Computed values

formula & space group & system & functional & longest Cu bond length in the first coordination shell [angstrom] & (V − V$_0$)/V$_0$ [%] \\
\hline
CuSi & Immm & pressure: 2.5 GPa & DFT (r2SCAN) & 2.729 & -1.970 \\